AlB2-type chromium diboride [P6/mmm]
functional: PBEsol
net magnetic moment: 0.19 μB per atom

Ni2GeS4 [Fd-3m]
functional: HSE06
remark: doubtful: the run may have ended in a false, metastable or unconverged electronic or spin state
calculated band gap: 0.00 eV

Nb6GaCo [Pm-3]
functional: r2SCAN
net magnetic moment: 0.17 μB per atom

WSnS2Se2 [P-3m1]
functional: vdW-DF-cx
density of states within about 0.2 eV of the Fermi level: 0.238 states/eV per atom

HfAg3 [P4/nmm]
functional: r2SCAN
density of states within about 0.2 eV of the Fermi level: 0.407 states/eV per atom

orthorhombic bismuth(III) sulfide, biaxial ε∥ = +1.5%, (100) plane
functional: r2SCAN+D3(BJ)
longest distance from S to its first shell of neighbours: 3.093 Å
strain normal to the (100) plane: -1.323 %

cesium hexafluoromanganate(IV) (Cs2MnF6) [P-3m1], biaxial ε∥ = -1%, (0001) plane
functional: PET-OMat-S (machine-learned potential)
volume: 19.2 Å³ per atom

vanadium monotelluride (VTe) [Cmcm], +2.4% strain applied along the [100] axis
functional: WC
net magnetic moment: 0.00 μB per atom